Calculated properties

| Formula | Case | Method | Remark | ΔEB(Ti 2p3/2) relative to the substrate line [eV] |
|---|---|---|---|---|
| bare (101) surface of anatase TiO₂ | surface Ti atom (bonded to 5 O, and to N of the adsorbate; 0.7 Å below the adsorbate-free surface's top heavy atom) beside the adsorbed product of the step Hf(NMe2)3* → Hf(NMe2)2* + NMe2* (earlier: Hf(NMe2)4 dissociates at its bond to NMe2), adsorbate coverage of 0.86 per nm² | HSE06 ΔSCF on r²SCAN+rVV10 geometries | its lab check passed, but had no case like this; the product may have lower forms; less sure, as electrons probably drifted into a level that the hole pulls down; less sure for a transition metal in a compound | -0.58 |
| pristine TiN(100) | surface Ti atom (bonded to 5 N, and to S of the adsorbate; 0.1 Å below the adsorbate-free surface's top heavy atom) beside intact adsorbed SO2, adsorbate coverage of 0.86 per nm² | PBEsol ΔSCF on r²SCAN+rVV10 geometries | its lab check passed, but had no case like this | -0.02 |